DFT results

We ran HSE06 on r2SCAN geometries on an O atom (bonded to 1 Ga and 3 Zn; 3.22 Å from the defect) at an O vacancy holding two H (charge +2; as one H on metal and a hydroxyl; the missing O was bonded to 2 In, 1 Ga and 1 Zn; nearest metals In at 2.0 Å, Zn at 2.1 Å, Ga at 2.3 Å, In at 2.8 Å and Zn at 3.2 Å) in amorphous InGaZnO4 (remark: such values missed their lab check; a learned potential made the glass) and found that its ¹⁷O quadrupole coupling constant (C_Q) is 4.85 MHz. We ran HSE06 on r2SCAN geometries on an O atom (bonded to 4 In at 2.09 to 2.40 Å) in non-crystalline In–Ga–Zn oxide with [In]:[Ga]:[Zn] = 3:1:2 (melt-quench model no. 6, without defects) (remark: such values missed their lab check; a learned potential made the glass) and found that its ¹⁷O quadrupole coupling constant (C_Q) is 2.06 MHz. We ran r2SCAN with semicore states on an O atom (bonded to 1 In and 3 Zn at 1.95 to 2.27 Å) (the higher in coupling of 2 such) in amorphous In-Zn oxide (In:Zn = 1:2) (defect-free, quenched sample 2) (remark: such values missed their lab check; a learned potential made the glass) and found that its ¹⁷O quadrupole coupling constant (C_Q) is -2.26 MHz. When an O atom (bonded to 1 In, 2 Ga and 1 Zn at 1.92 to 2.10 Å) in non-crystalline In–Ga–Zn oxide with [In]:[Ga]:[Zn] = 1:3:2 (melt-quench model no. 1, without defects) is calculated with r2SCAN with semicore states (remark: such values missed their lab check; a learned potential made the glass), the ¹⁷O quadrupole coupling constant (C_Q) is 2.50 MHz. When an O atom (bonded to 1 In and 2 Ga at 1.86 to 2.23 Å) in amorphous oxide of In and Ga in the atomic ratio 1:1 (melt-quench model no. 4, without defects) is calculated with LAK on r2SCAN geometries (remark: such values missed their lab check; a learned potential made the glass), the ¹⁷O quadrupole coupling constant (C_Q) is 5.29 MHz. We ran HSE06 on r2SCAN geometries on an O atom (bonded to 3 In; to 4 In without the defect; 3.52 Å from the defect) at interstitial H (charge +1; as a hydroxyl; nearest metals In at 2.7 Å, In at 2.8 Å, In at 2.8 Å, Ga at 3.0 Å and In at 3.2 Å) in amorphous In-Ga oxide (In:Ga = 3:1) (remark: such values missed their lab check; a learned potential made the glass; includes a lasting rearrangement of the glass) and found that its ¹⁷O quadrupole coupling constant (C_Q) is 4.57 MHz. We ran HSE06 on r2SCAN geometries on an O atom (bonded to 1 In and 2 Zn; 3.26 Å from the defect) at an O vacancy (charge +2; the missing O was bonded to 1 In and 3 Zn; nearest metals Zn at 2.0 Å, Zn at 2.0 Å, Zn at 2.3 Å, In at 2.7 Å and In at 3.3 Å) in amorphous In-Zn oxide (In:Zn = 2:1) (remark: such values missed their lab check; a learned potential made the glass) and found that its ¹⁷O quadrupole coupling constant (C_Q) is 4.45 MHz. When an O atom (bonded to 3 In and 1 Ga at 1.88 to 2.26 Å) in non-crystalline In–Ga–Zn oxide with [In]:[Ga]:[Zn] = 5:1:6 (melt-quench model no. 4, without defects) is calculated with r²SCAN (remark: such values missed their lab check; a learned potential made the glass), the ¹⁷O quadrupole coupling constant (C_Q) is -1.95 MHz and the electric field gradient asymmetry parameter is 0.76. We ran HSE06 on r2SCAN geometries on an O atom (neighbours Ga at 1.87 Å (which has 4 O), Zn at 1.91 Å (5 O), Zn at 2.15 Å (3 O), In at 2.37 Å (5 O); 3.12 Å from the defect) at an O vacancy holding one H (charge -1; as H on metal; the missing O was bonded to 2 In, 1 Ga and 1 Zn; nearest metals In at 2.1 Å, Zn at 2.1 Å, Ga at 2.1 Å, In at 2.2 Å and Zn at 3.3 Å) in non-crystalline In–Ga–Zn oxide with [In]:[Ga]:[Zn] = 2:1:3 (remark: such values missed their lab check; a learned potential made the glass; metals trap two of the electrons, and in HSE06 such forms are almost never as stable as charge +1; includes a lasting rearrangement of the glass) and found that its ¹⁷O quadrupole coupling constant (C_Q) is 2.75 MHz and its electric field gradient asymmetry parameter is 0.12. When an O atom (bonded to 1 In and 2 Ga; 3.27 Å from the defect) at an O vacancy holding one H (charge -1; as H on metal; the missing O was bonded to 3 Ga; nearest metals Ga at 1.6 Å, In at 1.8 Å, Ga at 2.1 Å, Ga at 3.1 Å and Ga at 3.4 Å) in amorphous oxide of In and Ga in the atomic ratio 1:5 is calculated with LAK on r2SCAN geometries (remark: such values missed their lab check; a learned potential made the glass; metals trap two of the electrons, and in HSE06 such forms are almost never as stable as charge +1), the ¹⁷O quadrupole coupling constant (C_Q) is 4.49 MHz. When an O atom (bonded to 2 Ga and 1 Zn; 2.85 Å from the defect) (the higher in coupling of 2 such) at an O vacancy holding two H (charge 0; as two H on metals; the missing O was bonded to 3 Ga; nearest metals Ga at 1.6 Å, Ga at 2.2 Å, Ga at 3.1 Å, Zn at 3.2 Å and Ga at 3.3 Å) in amorphous oxide of Ga and Zn in the atomic ratio 2:1 is calculated with HSE06 on r2SCAN geometries (remark: such values missed their lab check; a learned potential made the glass), the ¹⁷O quadrupole coupling constant (C_Q) is 5.56 MHz. When an O atom (bonded to 2 In, 1 Ga and 1 Zn; 2.86 Å from the defect) at interstitial H (charge -1; as H on metal; nearest metals Ga at 1.8 Å, In at 2.1 Å, Zn at 2.6 Å, Zn at 2.7 Å and In at 3.0 Å) in non-crystalline In–Ga–Zn oxide with [In]:[Ga]:[Zn] = 2:1:1 is calculated with LAK on r2SCAN geometries (remark: such values missed their lab check; a learned potential made the glass; usually not the lowest form at this charge), the ¹⁷O quadrupole coupling constant (C_Q) is 2.67 MHz.